When MoReS2Se2 (Cm, #8) (+3% biaxial strain in the (100) plane) is calculated with optB88-vdW, the density of states within about 0.2 eV of the Fermi level is 0.518 states/eV per atom. We ran r2SCAN meta-GGA on Fe3GaC (Pm-3m) (spins alternating (111) planes) and found that its density of states within about 0.4 eV of the Fermi level is 0.502 states/eV per atom, its largest spin moment on one atom is 2.288 μB and its energy relative to the ferromagnetic start is -117.9 meV per Fe atom. When WO3 (P21/c) is measured, the formation enthalpy is -843.5 kJ/mol. When alpha-WO3 (P4/ncc, #130) is calculated with r2SCAN meta-GGA, the formation energy is -2.31 eV/atom. We ran r2SCAN meta-GGA on RbPb2AsBr2 (P-6m2, #187) and found that its elastic constant C33 is 57.56 GPa, its elastic constant C44 is 18.20 GPa, its Poisson's ratio (Hill average) is 0.304, its longitudinal speed of sound in a polycrystal is 2.795 km/s, its transverse speed of sound in a polycrystal is 1.482 km/s and its elastic Debye temperature is 152.6 K.